compound, space group, system, functional, remark, result
Bi2O2Se, I4/mmm, +0.5% uniaxial strain along [100], DD-RSH-CAM, -, calculated lowest direct bandgap 2.030 eV
AuAgRb2Te2, "P-6m2, no. 187", -, HSE06 hybrid DFT, without LO-TO splitting, highest optical phonon frequency at Γ 141 1/cm